DFT results

Crystal; Space group; Case; Functional; Result
FePt2Ni; #119; (100) surface plane, 5.6 Å thin film; PBEsol; net spin moment 1.12 μB per atom
TaCuGe2; #129; neutral B interstitial (B_i), supercell size: 32 atoms; r2SCAN; electronic density of states near the Fermi level (within about 0.4 eV) 0.260 states/eV per atom
CrRu5; #8; neutral Cr-on-Ru antisite (Cr_Ru) (site 1 of 5), supercell size: 36 atoms; PBEsol; electronic density of states near the Fermi level (within about 0.4 eV) 0.926 states/eV per atom
PdAgSn2; #164; -; r2SCAN; "lattice parameter a 4.200 Å; c-axis lattice parameter 5.639 Å; density 8.708 g/cm3; mean nearest-neighbour distance 2.755 Å; minimum interatomic distance 2.733 Å"